Formula; Symmetry; System; Functional; Electronic density of states near the Fermi level (within about 0.2 eV) [states/eV per atom]; Spin polarization ratio near the Fermi energy [%]; Largest local spin magnetic moment μ_spin [Bohr magnetons]
Sr2FeTaO6; P4/mmm, #123; -1.6% uniaxial deformation along [100]; PBEsol; 0.254; -43.42; 3.034